Calculated properties

Compound	System	Method	Remark	Be 1s binding energy minus that of beryllium substituting for gallium in charge state -1 [eV]
β-Ga2O3	C-Be pair (C_O–Be_Ga), charge +1, on the O site with 3 Ga at 1.84 to 1.94 Å and the Ga site with 4 O at 1.84 to 1.87 Å, atom: Be with 2 O at 1.52 to 1.55 Å and 1 C at 1.68 Å, part of the defect	HSE06 ΔSCF on r2SCAN geometries	such values missed their lab check, which had only other elements	-0.10